Computed values

| Compound | Symmetry | Case | Functional | Remark | Result |
|---|---|---|---|---|---|
| Ni3ZnAl2 | P4/mmm | - | LDA | - | formation enthalpy -0.58 eV per atom |
| Mo₂TiSi₃ | Amm2 | under uniaxial strain of -0.75% in the [010] direction | r2SCAN | - | a-axis lattice constant 4.556 angstrom; unit-cell edge length b 4.536 angstrom; unit-cell edge length c 8.206 angstrom; density 6.345 g/cm^3; mean nearest-neighbor separation 2.611 angstrom; shortest Mo–neighbor distance in the first coordination shell 2.574 angstrom |
| K₂PdS₂ | Cmc2₁ | - | HSE06 | - | conduction-band effective mass 0.73 m_e |
| Sc₂ZrN | Immm | - | PBEsol | - | near-Fermi-level density of states (DOS, window half-width ≈ 0.2 eV) 0.887 states/eV per atom; average v_F 2.779 10⁵ m/s; unscreened plasma energy averaged over polarisation directions 3.569 eV; ⟨ρλ⟩ (orientational average) 12.69 10⁻¹⁶ Ω m² |
| NbNiCuAl | P6₃mc | with the lattice vectors of ZrNiCuAl | HISS | - | near-Fermi-level density of states (DOS, window half-width ≈ 0.2 eV) 0.350 states/eV per atom |
| K₂BaW₂O₈ | R3̄m | - | HSE06 | - | formation enthalpy -2.42 eV per atom |
| AlGa₃P₂As₂ | P3m1 | under 4 GPa | HSE06 | - | calculated minimum direct band gap 1.782 eV |
| CaCu₄In | F4̄3m | under uniaxial strain of -1.5% in the [001] direction | r2SCAN+D3(BJ) | - | near-Fermi-level density of states (DOS, window half-width ≈ 0.2 eV) 0.441 states/eV per atom |
| SrAl2S4 | I422 | - | HSE06+BSE | - | BSE refractive index at 589 nm 2.299 |
| Y₂Au₂Zn | Cmmm | - | r2SCAN | without LO-TO splitting | ω_max(Γ) 178 cm-1 |
| Ta4ON | I-4m2 | on the lattice of Ta4CN | r2SCAN | - | room-temperature resistivity 31.2 micro-ohm cm |
| MgCdI2 | P63/mmc | - | vdW-DF3-opt2 | - | V/N 41.0 Å^3/atom |